First-principles data

a free-standing (110) film of 8 cation layers cut from monoclinic (P21/c) Hf0.5Zr0.5O2, Hf and Zr in alternate planes, with 5 H2O taken up on each face per 38 Å² cell
functional: r2SCAN+rVV10
remark: not checked against measurements; some molecules are loosely bound and turn easily; sensitive to the arrangement of H
unsigned vacuum potential jump ΔV_vac between opposite faces: 0.24 eV
ionisation energy change ΔIE from the bare film (bulk band-edge reference, two-face average): 0.59 eV

bare NiAl(110) surface, surface Ni atom (bonded to 6 Al and 4 Ni, and to Ge of the adsorbate; 0.1 Å below the adsorbate-free surface's top heavy atom) beside reacted GeCl4 (split into Cl3Ge (on Al and Ni) and Cl (on Al and Ni)), adsorbate coverage of 1.08 per nm²
functional: r2SCAN+rVV10
remark: other products may be lower
smallest bonded Ni–Al distance: 2.43 Å
maximum Ni–Al bond length: 2.57 Å
shortest Ni–Ni bond length: 2.76 Å
maximum bond distance r_max(Ni–Ni): 2.94 Å
r(Ni_surf–Ge_ads): 2.22 Å

native copper oxide modeled as Cu2O(100) with 5.6 bridging OH nm⁻², reaction HfCl4 → HfCl3* + Cl* at a full inhibitor layer of bis(dimethylamino)dimethylsilane (bound by SiMe2(NMe2)2 + H* → SiC4H12N* + C2H7N; 1.4 per nm²), less one molecule per cell,, 1.43 nm² slab cell, gas phase at 10 Pa
functional: transition-state theory on r2SCAN+rVV10
remark: not checked against measurements; from a constrained structure, not a true saddle; the top lies beyond the product, and no barrier on the way was located; with estimated vibrations
log10(A / s⁻¹) for the reaction from the adsorbed state at 250 °C: 13.1

SiH3SiH2 on Mo(110) with 2.9 preadsorbed (CH3)3CN per nm², supercell area of 1.75 nm²
functional: rev-vdW-DF2
remark: this method missed its lab check on clean surfaces; an adsorbed state may be short-lived
formation energy ΔE_f with respect to gaseous SiH4 and H2: -2.15 eV

δ′-NbN [P63/mmc, no. 194]
functional: RPBE//rev-vdW-DF2
remark: not checked against measurements
heat of formation at 298 K from solid niobium and N2 gas at 1 bar, with harmonic phonons: -0.928 eV per atom

amorphous Si3N4 with surface densities of 4.3 NH2 and 4.3 NH per nm², reaction NH2* + benzotriazole → C6H4N3* + NH3, 1.16 nm² slab cell, gas phase at 10 Pa
functional: transition-state theory on r2SCAN+rVV10
remark: not checked against measurements; its edge-sharing tetrahedra may be unusually reactive; one patch of a glass that a learned potential made; the slab has a lower form
Arrhenius activation energy of the gaseous product's desorption step, 250 °C: 0.42 eV
log10(ν_des / s⁻¹) of the gaseous product at 250 °C: 14.8
log10 of the desorption rate constant of the gaseous product in s⁻¹ at 250 °C: 10.8

bare W(110), reaction BuPO3H2 → O2P(OH)Bu* + H* (by O-H scission; BuPO3H2 = butylphosphonic acid), 1.13 nm² cell
functional: rev-vdW-DF2//r2SCAN+rVV10
remark: r2SCAN+rVV10 missed its lab check on barriers
transition-state energy relative to the adsorbed state: 0.11 eV
apparent barrier (transition state vs. separated reactants): -1.64 eV

amorphous InGaZnO4 of low density (4.75 g/cm³), O atom (neighbours Ga at 1.83 Å (which has 4 O), Zn at 1.90 Å (3 O), In at 2.10 Å (5 O); 2.88 Å from the defect) at an O vacancy (charge +2; the missing O was bonded to 2 Ga and 1 Zn; nearest metals Ga at 2.5 Å, Ga at 2.9 Å, Zn at 3.0 Å, Ga at 3.6 Å and In at 3.8 Å)
functional: r2SCAN ΔSCF
remark: not checked against measurements; a learned potential made the glass; without the cell's charged background, about 0.2 eV higher per unit of positive charge
O 1s core-level shift (CLS) from the mean O binding energy in the pristine film: 0.71 eV

hydroxylated α-Al2O3(0001) slab bearing 15.3 bridging OH per square nanometer of surface, band of the bend of OH bonded to two Al (mixed with the bend of OH bonded to two Al and Hf; the 2nd highest in wavenumber of 4 such; 2 modes per cell) at the reacting site after the step O-H* + O-HfCl3* → (O)2HfCl2* + HCl (earlier: HfCl4 binds at O-H and loses Cl as HCl), 1.4 nm² surface cell
functional: GGA-PBEsol
remark: not checked against measurements; the product may have lower forms; rough, from few k-points
I_IR per cell (in-plane, x + y): 260 km/mol

wurtzite GaN [P63mc, no. 186], Na_Ga, charge -1, spin 1/2, about Cs symmetry, nucleus: N with 4 Ga at 1.94 to 1.96 Å, 2.93 Å from the atom with the most spin, mean of 2 alike
functional: r2SCAN on HSE06 geometries
remark: in a test radical the isotropic part was over 25% off the all-electron value
isotropic part of the nitrogen-14 hyperfine tensor: 5.06 MHz
¹⁴N anisotropic hyperfine constant b (A∥ = a + 2b): 2.92 MHz

4H-SiC, H_i–C_i pair, 4H polytype, charge +1, on the C site with 4 Si at 1.88 to 1.90 Å, atom: Si with 4 C at 1.83 to 1.87 Å, 1.9 Å from the defect
functional: PBEsol ΔSCF on r2SCAN geometries
remark: such values missed their lab check; the frozen core may make Si's shifts 10 to 20% too large
Si 2p XPS chemical shift vs. the equivalent site in the defect-free crystal: 0.58 eV
Si 2p core-level binding energy shift relative to the average over Si sites in the perfect crystal: 0.56 eV

alpha-ZrSb2, DFT-r2SCAN optimised structure, c_0 < a_0 < b_0
functional: r²SCAN
ρ₀λ product along a (constant mean free path approximation): 135 ×10⁻¹⁶ Ω m²
product of bulk resistivity and electron mean free path for current along b, with constant mean free path: 55.3 ×10⁻¹⁶ Ω m²
ρ₀λ product along c (constant mean free path approximation): 82.8 ×10⁻¹⁶ Ω m²
constant-mean-free-path ρλ (harmonic mean over the three principal axes): 79.8 ×10⁻¹⁶ Ω m²

polar Pca2_1 Hf0.5Zr0.5O2(001) slab between two TaN(110) electrodes held at the same potential, 8 cation planes thick, ordered alloy, rock-salt TaN strained to fit the film, abrupt single-domain model, polarization counted from cubic fluorite, at the interface that the polarization points away from
functional: r2SCAN+rVV10
remark: not checked against measurements; the film reconstructed here
areal number density of film O to electrode Ta contacts: 15.1 per nm²
minimum distance between O in the film and Ta in the electrode: 2.04 Å
average O(film)–Ta(electrode) contact distance: 2.14 Å
areal number density of film Zr to electrode N contacts: 3.8 per nm²
minimum distance between Zr in the film and N in the electrode: 2.38 Å
average Zr(film)–N(electrode) contact distance: 2.40 Å

(Mg, La) co-substituted perovskite SrHfO3 (1 Mg on Hf sites and 2 La on Sr sites per 8 formula units), most stable configuration found, fully relaxed, P1 symmetry, pseudocubic a ≤ b ≤ c
functional: r2SCAN+rVV10
remark: not checked against measurements; includes local shifts around the defects
average a-axis polar displacement of hafnium atoms: 0.002 Å
site-averaged Hf polar displacement δ_b: 0.008 Å
c component of the average Hf polar displacement: 0.007 Å
ionic dipole moment per unit volume from formal charges: 3.7 μC/cm²

F⁻ formation from gaseous LuOF by electron-induced ion-pair dissociation, leaving LuO⁺
functional: PBE0-D3(BJ)//ωB97X-D3(BJ)
remark: not checked against measurements
E_th (thermochemical, 0 K): 9.20 eV

the gas-phase ion-pair formation e⁻ + SnCl(NH2)3 → SnCl(NH2)2⁺ + NH2⁻ + e⁻
functional: ωB97M-V//ωB97X-D3(BJ)
remark: not checked against measurements
E_th (thermochemical, 0 K): 9.70 eV

SiOCH model surface of methylated a-SiO2 (2.8 Si-CH3/nm², 1.4 OH/nm²), reaction EtSH → SEt* + H* (by S-H scission, opening one of the surface's Si-O bonds; EtSH = ethanethiol), 1.45 nm² slab cell, gas phase at 10 Pa
functional: transition-state theory on r2SCAN+rVV10
remark: this method missed its lab check on sticking probabilities; one patch of a glass that a learned potential made; the product can fall back, so it assumes a further step that takes 1 s; the slab may have a lower form
common logarithm of the net per-site reaction rate in s⁻¹ at 150 °C, competition from other reactions ignored: -11.6
common logarithm of the net per-site reaction rate in s⁻¹ at 250 °C, competition from other reactions ignored: -11.7
common logarithm of the net per-site reaction rate in s⁻¹ at 350 °C, competition from other reactions ignored: -11.9
common logarithm of the net per-site reaction rate in s⁻¹ at 450 °C, competition from other reactions ignored: -12.1

cubic diamond (C), H_i–Si_C pair, lowest-energy structure taken separately for each charge
functional: HSE
Ω_rel for q = +1 with E_F at the valence-band maximum: 12.7 Å^3
trace of the relaxation volume tensor for q = +1, E_F at the CBM: 13.6 Å^3
min. slope of formation energy vs. (001) biaxial tensile strain across orientational variants of the defect, q = +1, E_F = VBM: -658 meV/%
largest (most positive) strain derivative of the formation energy among defect orientations, (001) biaxial tension, charge state +1, Fermi level at the valence band maximum: -655 meV/%
dE_f/dε for uniaxial stress ∥ [110] (ε > 0 in tension, q = +1, E_F = E_VBM, min. over orientations): -388 meV/%
upper limit over orientations of the formation energy vs. tensile strain slope, uniaxial stress along [110], charge +1, Fermi energy at the valence band edge: -260 meV/%

non-crystalline HfO2 carrying 6.7 OH per nm² of surface, surface O atom (bonded to 2 Hf, and to Al of the adsorbate; 1.0 Å below the adsorbate-free surface's top heavy atom) beside the adsorbed product of the step O-H* + AlEt3 → O-AlEt2* + C2H6, adsorbate coverage of 0.84 per nm²
functional: HSE06 ΔSCF on r2SCAN+rVV10 geometries
remark: its lab check passed, but had no case like this; one small patch, and a learned potential made the glass; the product may have lower forms
O 1s binding energy (referenced to the vacuum level of the adsorbate-free surface, calibrated to one measured line): 534.76 eV
O 1s chemical shift referenced to the substrate's own O 1s line: 0.41 eV

2H-MoS2 (P63/mmc) with 12.5% of the Mo atoms replaced by Nb (2.3×10²¹ cm⁻³), layered bulk, neutral dopants in a periodic supercell, undoped r2SCAN+rVV10 lattice parameters, without SOC
functional: r2SCAN on r2SCAN+rVV10 geometries
remark: the same calculation in HSE06 missed its lab check
optical mass for E ∥ c in the rigid-band model of the undoped crystal at matched hole density: 1.17 m0
hole optical effective mass perpendicular to c from the rigid bands of the pristine host at equal carrier density: 0.885 m0

otherwise hydrogen-passivated Ge(001)(2×1) with one antimony atom incorporated as the first atom's intradimer neighbour, reaction Cl* + H* → HCl(g) (recombinative desorption) at neighbouring atoms of two dimers in one row (Ge-Cl and Ge-H), no H bonded to Sb, surface unit cell of 2.56 nm²
functional: r2SCAN+rVV10
remark: this method missed its lab check on barriers; no saddle was found
activation energy E_a: 2.33 eV

bare anatase TiO2(101), ordered monolayer of the carboxylic acid C5H10O2 (R-COOH → RCOO* + H*, R = butyl, H* on a surface anion), 5.17 molecules per nm², 2 per cell
functional: rev-vdW-DF2
remark: this kind of calculation missed its lab check; such tilts were far too large; protons moved, so the layer isn't quite the equation's product
average cant angle of the tails, measured from the surface normal: 17 deg

dissociative electron ionisation of isolated GaCl(OH) (products: GaCl, OH⁺, 2 e⁻)
functional: PBE0-D3(BJ)//ωB97X-D3(BJ)
remark: not checked against measurements
E_th (thermochemical, 0 K): 14.99 eV

rock salt Al0.75Sc0.25N with Si on 6.25% of the cation sites and compensating vacancies on 2.08% of the cation sites, stress-free, one quasi-random Al32Sc12Si3N48 cell
functional: r2SCAN+rVV10
remark: the same calculation in HSE06 missed its lab check
calculated band gap (counting any defect levels): 2.1 eV